Computed values

| formula | space group | system | functional | remark | result |
|---|---|---|---|---|---|
| ErRu2Sn | I4/mmm | - | PBEsol+DMFT | - | largest screened d-shell local moment in the paramagnetic phase 0.134 μB; maximum short-time (τ = 0) d-shell moment 1.442 μB; quasiparticle mass enhancement factor m*/m_b 1.163 |
| TiV2MoN4 | P3m1 | - | PBEsol+DMFT | - | largest screened d-shell local moment in the paramagnetic phase 0.287 μB; maximum short-time (τ = 0) d-shell moment 1.784 μB |
| Y3Fe2Ge7 | P2/m | - | PBEsol+DMFT | - | largest screened d-shell local moment in the paramagnetic phase 0.295 μB; maximum short-time (τ = 0) d-shell moment 1.712 μB |
| trivanadium tetrasulfide(110) | C2/m | 6.1 Å thin film | PBEsol+DMFT | not the ground state | largest screened d-shell local moment in the paramagnetic phase 1.655 μB; maximum short-time (τ = 0) d-shell moment 2.298 μB |
| Nb2CN | P3m1 | - | PBEsol+DMFT | - | largest screened d-shell local moment in the paramagnetic phase 0.087 μB; maximum short-time (τ = 0) d-shell moment 1.655 μB |
| V4PS8 | F-43m | In_{V}, substitution level 1/8 | PBEsol+DMFT | - | largest screened d-shell local moment in the paramagnetic phase 0.647 μB; maximum short-time (τ = 0) d-shell moment 1.901 μB |
| Mn3Al9Si | P6_3/mmc | vanadium-for-Mn substitution, substitution level 1/6 | PBEsol+DMFT | - | largest screened d-shell local moment in the paramagnetic phase 0.953 μB; maximum short-time (τ = 0) d-shell moment 2.084 μB |
| CdI2-type silicon disulfide | - | vanadium-for-Si substitution, substitution level 1/9 | PBEsol+DMFT | - | largest screened d-shell local moment in the paramagnetic phase 1.088 μB; maximum short-time (τ = 0) d-shell moment 1.818 μB |